We ran optB88-vdW//rev-vdW-DF2 on CH3C(O)CC(CH3)O adsorbed on the Mo(110) surface precovered with 11.4 × 10^14 O atoms/cm² (simulation cell of 1.75 nm² in the surface plane) (remark: the same calculation in rev-vdW-DF2 missed its lab check on clean surfaces; the layer has a lower arrangement that the search missed; the clean surface's cell may differ in width) and found that its change in adsorption energy relative to the clean surface (positive = weaker binding) is 1.30 eV.

When CHOH adsorbed on Ir(111) precovered with 3.1 acac per nm² (1.61 nm² cell, acac: acetylacetonate) is calculated with rev-vdW-DF2 (remark: this method missed its lab check on clean surfaces; the layer rearranges into a lower form than its reference; the layer has a lower arrangement that the search missed; the search may have missed a lower arrangement of the layer; the clean surface's cell may differ in width), the change in adsorption energy relative to the clean surface (positive = weaker binding) is 0.97 eV.

When NO adsorbed on the Rh(111) surface with 1.9 preadsorbed Cp ligands per nm² (simulation cell of 1.57 nm² in the surface plane) is calculated with optB88-vdW//rev-vdW-DF2 (remark: the same calculation in rev-vdW-DF2 missed its lab check on clean surfaces; the clean surface's cell may differ in width), the change in adsorption energy relative to the clean surface (positive = weaker binding) is -0.12 eV.

When CHOH adsorbed on Ru(0001) precovered with 1.3 chd per nm² (1.59 nm² cell, chd: 1,3-cyclohexadiene) is calculated with r2SCAN+rVV10//rev-vdW-DF2 (remark: the same calculation in rev-vdW-DF2 missed its lab check on clean surfaces; an adsorbed state may be short-lived; the search may have missed a lower arrangement of the layer; the clean surface's cell may differ in width), the change in adsorption energy relative to the clean surface (positive = weaker binding) is 0.01 eV.